[RPA+rSE@PBEsol//r²SCAN+rVV10] HfCl4 on an a-HfO2 slab with a surface density of 6.7 F per nm², molecularly adsorbed at 0.84 per nm² (remark: not checked against measurements; one small patch, and a learned potential made the glass; the surface is metastable, as it has a lower form; a bond of the surface opens): E_ad (negative values indicate attraction to the surface) = -1.93 eV
[RPBE-D3//r²SCAN+rVV10] HF on F-terminated monoclinic ZrO2(-111), 18.0 F per nm², molecularly adsorbed at 0.75 per nm² (remark: not checked against measurements; the surface is metastable, as it has a lower form): E_ad (negative values indicate attraction to the surface) = -0.30 eV
[ωB97M-V//r²SCAN+rVV10] Si(NCO)4 on hydroxylated α-cristobalite SiO2(101) with 4.9 Q3 silanols per nm², molecularly adsorbed at 0.61 per nm² (remark: the same calculation in r2SCAN+rVV10 missed its lab check): E_ad (negative values indicate attraction to the surface) = -0.90 eV
[optB88-vdW//rev-vdW-DF2] Si2Cl6 adsorbed on Si-terminated TiSi2(111) (Strukturbericht C54) (remark: the same calculation in rev-vdW-DF2 missed its lab check): adsorption energy, with more negative values meaning stronger binding = -0.65 eV, ΔE_form with HCl, SiH4 and H2 gases as the energy reference = -5.56 eV